Computed values

PBEsol gives a substitutional Pt impurity at the Au site in Ga₂Au₃Ba (P6/mmm) (1 out of 18) a near-Fermi-level density of states (DOS, window half-width ≈ 0.4 eV) of 0.431 states/eV per atom.
TM predicts that AuNi3In (C2/m) has a near-Fermi-level density of states (DOS, window half-width ≈ 0.4 eV) of 1.038 states/eV per atom.
As measured, MnB2 (P6/mmm) has an ordered moment of 2.6 μB (for Mn, 77 K). LAK predicts that AlB2-type manganese diboride has a near-Fermi-level density of states (DOS, window half-width ≈ 0.4 eV) of 0.127 states/eV per atom and a maximum spin magnetic moment on a single atom of 3.210 Bohr magnetons.
PBEsol predicts that a neutral vacant N site in PtZr₃N (Cmcm) (calculated in a cell of 30 atoms) has a near-Fermi-level density of states (DOS, window half-width ≈ 0.4 eV) of 0.621 states/eV per atom.
optB86b-vdW gives AuIrY₂C (P4/mmm) a near-Fermi-level density of states (DOS, window half-width ≈ 0.4 eV) of 0.388 states/eV per atom.
HSEsol gives a substitutional Cu impurity at the Rh site in L12 Rh₃Ti (Cu doping level: 4.17%) a near-Fermi-level density of states (DOS, window half-width ≈ 0.4 eV) of 0.529 states/eV per atom.
PBEsol predicts that a substitutional Pt impurity at the Ir site in Ir₄TaMg₃ (P4/mmm) (1 out of 16) has a near-Fermi-level density of states (DOS, window half-width ≈ 0.4 eV) of 0.232 states/eV per atom.
HSE06 predicts that a neutral Y vacancy in YPd2Al3 (P6/mmm) (54-atom cell) has a near-Fermi-level density of states (DOS, window half-width ≈ 0.4 eV) of 0.363 states/eV per atom.